Simulation summary

Compound & System & Method & Remark & Result \\
\hline
Si-Ge bond breaking by HF(aq) in SiGe modeled as a SiF$_3$-GeH$_3$ cluster & 3 additional explicit water molecules, 1 M etchant, associative mechanism & DLPNO-CCSD(T)/CBS//B3LYP-D4 plus ωB97M-V/SMD solvation & this method missed its lab check; the change with temperature is unreliable; a lower path may exist; ωB97M-V's barriers for Ge and SiGe are far above those from measured etch rates & log10(k$_{Eyring}$/s⁻¹) per bond at 80 °C with 1 mol/L etchant -2.2 \\
the aqueous cleavage of the Si-N bond of Si(NH2)2F-NHSiH3 (a cluster model of silicon nitride) by HF with H3O⁺ & 3 further explicit waters, etchant at 1 mol/L, its parts already together, associative path & DLPNO-CCSD(T)/CBS//B3LYP-D4 plus ωB97M-V/SMD solvation & this method missed its lab check; the change with temperature is unreliable; probably overstates the barrier, as another protonated group would leave first; ωB97M-V's Si-N barriers are far below those from measured etch rates & decadic logarithm of the Eyring–Polanyi rate per bond in s⁻¹ at 80 °C with the pre-formed etchant complex at 1 mol dm⁻³ 8.1 \\
breaking of the Si-Ge bond in a cluster model of SiGe, SiH$_2$(GeH$_3$)-GeH$_3$, on reaction with OH⁻ in the aqueous phase & 3 additional explicit water molecules, 1 M etchant, associative mechanism & DLPNO-CCSD(T)/CBS//B3LYP-D4 plus ωB97M-V/SMD solvation & this method missed its lab check; the change with temperature is unreliable; ωB97M-V's barriers for Ge and SiGe are far above those from measured etch rates & log10(k$_{Eyring}$/s⁻¹) per bond at 80 °C with 1 mol/L etchant 2.6 \\
reaction of F⁻ with the Si(SiH$_3$)$_3$–Cl cluster model of halogen-etched Si that breaks the Si–Cl bond in water & 4 additional explicit water molecules, 1 M etchant, associative mechanism & PBE0-D3(BJ)/SMD//B3LYP-D4 & this method missed its lab check; the change with temperature is unreliable; rough, as its top isn't a saddle & log10(k$_{Eyring}$/s⁻¹) per bond at 80 °C with 1 mol/L etchant 6.6 \\
rupture of the silicon–oxygen bond of the low-k organosilicate model compound Si(CH$_3$)$_2$(OH)-OSiH$_3$ by the HF$_2$⁻ anion in an aqueous medium & 3 additional explicit water molecules, 1 M etchant, associative mechanism & ωB97M-V/C-PCM//B3LYP-D4 & this method missed its lab check; the change with temperature is unreliable & log10(k$_{Eyring}$/s⁻¹) per bond at 80 °C with 1 mol/L etchant 1.2 \\
SiON wet-etch step in which HF$_2$⁻ cleaves the Si-N bond of the model cluster Si(OSiH$_3$)$_3$-NHSiH$_3$ in water & 3 additional explicit water molecules, 1 M etchant, associative mechanism & LC-ωPBE-D3(BJ)/SMD//B3LYP-D4 & this method missed its lab check; the change with temperature is unreliable; ωB97M-V's Si-N barriers are far below those from measured etch rates & log10(k$_{Eyring}$/s⁻¹) per bond at 80 °C with 1 mol/L etchant 3.1 \\
rupture of the silicon–carbon bond of the low-k organosilicate model compound Si(OH)F$_2$-CH$_3$ by the OH⁻ anion in an aqueous medium & 3 additional explicit water molecules, 1 M etchant, associative mechanism & PBE0-D3(BJ)/SMD//B3LYP-D4 & this method missed its lab check; the change with temperature is unreliable & log10(k$_{Eyring}$/s⁻¹) per bond at 80 °C with 1 mol/L etchant -8.6 \\
aqueous cleavage of the Si-O bond of Si(CH2SiH3)(OH)2-OSiH3 (a cluster model of a low-k film or a silane's monolayer) by OH⁻ & 3 additional explicit water molecules, 1 M etchant, associative mechanism & r2SCAN-D4/SMD//B3LYP-D4 & this method missed its lab check; the change with temperature is unreliable & log10(k$_{Eyring}$/s⁻¹) per bond at 80 °C with 1 mol/L etchant 3.1 \\